Computed values

When A-type Y2O3 (space group P-3m1) (at 10 GPa) is calculated with GLLB-SC, the orientationally averaged effective hole mass (harmonic average) is 1.078 m0.
We ran LAK on Ta2O5 (tantala) (space group Pmmn) and found that its orientationally averaged effective hole mass (harmonic average) is 2.207 m0.
When MgCd2ZnS4 (space group Pmmm) is calculated with r2SCAN meta-GGA (remark: doubtful), the orientationally averaged effective hole mass (harmonic average) is 0.395 m0.
We ran DFT (PBE) on Sc3In2Al3N8 (space group Cm) (+2.25% isotropic strain within the (010) plane) and found that its orientationally averaged effective hole mass (harmonic average) is 0.510 m0, its strain energy is 9.101 meV atom⁻¹ and its average in-plane normal stress (+ tensile, − compressive) is 5.661 GPa.
We ran DFT-LDA on Mg2Zn3S4Se (space group R3m) and found that its orientationally averaged effective hole mass (harmonic average) is 0.388 m0.
We ran LAK on FeGa3 (iron trigallide) (space group P4_2/mnm) and found that its orientationally averaged effective hole mass (harmonic average) is 1.946 m0.
When ZrS2 (zirconium(IV) sulfide) (space group P4_2/nmc) is calculated with vdW-DF-cx, the orientationally averaged effective hole mass (harmonic average) is 0.354 m0.
When Hf3ZrO8 (space group Amm2) (uniaxial strain ∥ [100]: +1.6%, transverse dimensions constant) is calculated with DFT (PBEsol) (remark: doubtful), the orientationally averaged effective hole mass (harmonic average) is 1.698 m0.
We ran DFT (PBE) on spinel CdRh2O4 and found that its orientationally averaged effective hole mass (harmonic average) is 2.558 m0.
We ran DFT-LDA on GaScO3 (space group Cm) (same cell size and shape as GaAlO3) and found that its orientationally averaged effective hole mass (harmonic average) is 1.801 m0.
We ran DFT (PBEsol) on Cd2Mg6S5Se3 (space group P3m1) (-1.5% isotropic strain within the (0001) plane) and found that its orientationally averaged effective hole mass (harmonic average) is 0.418 m0, its strain energy is 3.308 meV atom⁻¹ and its average in-plane normal stress (+ tensile, − compressive) is -1.400 GPa.
When GaAl4As5 (space group Cm) is calculated with DFT (PBEsol), the orientationally averaged effective hole mass (harmonic average) is 0.202 m0.
When WMo3S8 (space group Pmm2) is calculated with GFN1-xTB (tight binding) (remark: doubtful: it relaxed to a cell whose proportions differ from the given one's by over 8%), the orientationally averaged effective hole mass (harmonic average) is 0.943 m0.
We ran DFT (PBEsol) on thortveitite-type indium disilicate (+2% (001) biaxial strain, out-of-plane dimension fixed) (remark: doubtful) and found that its orientationally averaged effective hole mass (harmonic average) is 5.715 m0.
When Sr2HfSnO6 (space group P4/mcc) is calculated with r2SCAN meta-GGA (remark: doubtful), the orientationally averaged effective hole mass (harmonic average) is 1.903 m0.
We ran DFT (PBE) on Y2Se2Te (space group I-4m2) and found that its orientationally averaged effective hole mass (harmonic average) is 1.018 m0, its elastic stiffness constant C11 is 65.41 GPa, its elastic stiffness constant C12 is 31.42 GPa, its elastic stiffness constant C13 is 36.50 GPa and its elastic stiffness constant C33 is 97.53 GPa.
We ran LDA (VWN) on CdZnSe2 (space group P-3m1) and found that its orientationally averaged effective hole mass (harmonic average) is 0.784 m0.
When PbMgS2 (space group R3m) is calculated with rev-vdW-DF2, the orientationally averaged effective hole mass (harmonic average) is 0.753 m0.
We ran DFT-LDA on cinnabar (mercuric sulfide) (space group P3_221) and found that its orientationally averaged effective hole mass (harmonic average) is 0.847 m0.
When Mg2SnGeN4 (space group Pc) is calculated with GLLB-SC, the orientationally averaged effective hole mass (harmonic average) is 0.694 m0.
We ran DFT (PBE) on LaYGa2O6 (space group P4/mmm) (remark: doubtful) and found that its orientationally averaged effective hole mass (harmonic average) is 1.957 m0.
When HfZr2TiO8 (space group Pm) (+1% uniaxial strain along [001], other dimensions held) is calculated with DFT (PBEsol) (remark: doubtful), the orientationally averaged effective hole mass (harmonic average) is 2.622 m0.
We ran DFT (PBE) on α-NaH2N (+1.5% uniaxial deformation along [001]) (remark: doubtful) and found that its orientationally averaged effective hole mass (harmonic average) is 2.294 m0.
We ran DFT (PBE) on CdS (space group P63mc) (at 3 GPa) and found that its orientationally averaged effective hole mass (harmonic average) is 0.318 m0. As measured, CdS (phase not stated) at ambient pressure has a hole mass of 0.8 m_e (weighted average).
We ran vdW-DF-C09 on La2MoO6 (space group P-31m) and found that its orientationally averaged effective hole mass (harmonic average) is 1.083 m0.
When InGa3Se3S (space group P3m1) (at 1 gigapascals) is calculated with PBE+D3(BJ), the orientationally averaged effective hole mass (harmonic average) is 0.222 m0.
When In2PI (space group R3m) (at 0.5 gigapascals) is calculated with PBE+D3, the orientationally averaged effective hole mass (harmonic average) is 0.424 m0.
We ran DFT-LDA on In2SeS (space group R3m) and found that its orientationally averaged effective hole mass (harmonic average) is 0.123 m0, its G_VRH is 16.73 GPa, its polycrystalline Young's modulus (Hill) is 42.76 GPa, its elastic stiffness constant C11 is 78.11 GPa and its elastic stiffness constant C12 is 26.28 GPa.
When RuO4 (ruthenium(VIII) oxide) (space group C2/c) (-0.75% isotropic strain within the (100) plane) is calculated with rev-vdW-DF2 (remark: doubtful), the orientationally averaged effective hole mass (harmonic average) is 4.528 m0.
We ran r2SCAN meta-GGA on Cd6STe5 (space group P-4m2) and found that its orientationally averaged effective hole mass (harmonic average) is 0.228 m0.
When cubic potassium hexabromoplatinate is calculated with r2SCAN meta-GGA (remark: doubtful), the orientationally averaged effective hole mass (harmonic average) is 1.104 m0.
We ran rev-vdW-DF2 on Mo2S3Se (space group Imm2) and found that its orientationally averaged effective hole mass (harmonic average) is 0.836 m0.